| Compound | Symmetry | Case | Theory | Remark | ω_max(Γ) [cm^-1] |
|---|---|---|---|---|---|
| Sr2TiSnO6 | P4/mmm | at 9 GPa | rigid-ion Morse (force field) | without LO-TO splitting | 858 |